First-principles data

| Crystal | Symmetry | Method | Result |
|---|---|---|---|
| KTlMg2F6 | P4/mmm, #123 | r2SCAN | modulus of elasticity in shear 46.5 GPa; Young modulus 117 GPa; Poisson's ratio 0.25; crystal density 5.15 g/cm^3; bulk modulus of elasticity 79.0 GPa; universal anisotropy index (5G_V/G_R + K_V/K_R − 6) 0.01 |
| ZrNb2Ru5B2 | Cmmm, #65 | r2SCAN | average imaginary part of the interband relative permittivity (800–2500 nm) 16 |